compound	space group	theory	result
manganese aluminum oxide spinel	-	r²SCAN+rVV10	phonon mean free path at which the normalized cumulative κ_L reaches 0.5 (BTE with r2SCAN, T = 300 K) 47.5 nm; 4ph scattering rate Γ_4ph normalised by the total rate for heat-carrying modes at 300 K (BTE with r2SCAN force constants) 3.0 %
orthorhombic La2AlSi3	No. 44	phonons alone in r²SCAN, at 300 K	electronic mean free path ℓ at T = 300 K 10.0 nm; electron-phonon resistivity ρ_e-ph at T = 300 K 22.55 μΩ·cm
rhombohedral Bi2Sb2Te3Se3(11-20) slab	No. 160	r²SCAN+rVV10	surface energy 0.51 J m-2
tetragonal Cs2HgGeTe4	No. 121	DFT-HSE06	computed direct gap E_g^dir 1.61 eV
cubic Ru3Sn7(211) slab	No. 229	DFT-r2SCAN	workfunction 4.30 eV
hexagonal NbMnSi	No. 189	DFT-r2SCAN	G-modulus 109 GPa; modulus of elasticity 267 GPa
tetragonal MgCd2ZnTe4	No. 82	r²SCAN+rVV10, quasi-harmonic to first order	thermal expansion coefficient along the c axis at 300 K calculated with r2SCAN 6.2 ppm/K
PbHfS3	Pnma	DFT-r2SCAN	G-modulus 21 GPa; modulus of elasticity 51 GPa
tetragonal DyBi2O4Br	No. 123	the Bethe-Salpeter equation for an X-ray absorption spectrum (on r²SCAN's bands)	σ_abs at the first O K-edge XAS peak (BSE) 2.13 Mb
orthorhombic LiCaPd	No. 62	DFT-r2SCAN	middle principal plasma frequency normalised by the highest 0.89; fraction of incident solar radiation absorbed by a flat surface 39 %; visible light transmittance of a film 10 nm thick 38 %; plasmonic figure of merit −ε′/ε″ at 633 nm 0.43; reflectivity R(λ = 633 nm) 56 %; polarization-dependent reflectance difference (633 nm) 4 points
trigonal Sc3Sb2Se	No. 164	DFT-r2SCAN	bulk modulus B 74 GPa
tetragonal Li2BaPbO4	No. 121	a fit to the RPA's screening (on r²SCAN's bands)	reciprocal screening length 1.30 Å⁻¹